{"compound": "CaGe₂MnO₇", "space_group": "C2, no. 5", "method": "r2SCAN+rVV10", "max. atomic spin moment m_s [μ_B]": 2.606}
{"compound": "Ag₈Ce₃In₄Y", "space_group": "Pm3̄m, no. 221", "method": "DFT-PBEsol", "max. atomic spin moment m_s [μ_B]": 0.534, "CeAg₂In–YAg₂In mixing energy (Fm3̄m endmembers as reference) [meV/atom]": 5.496}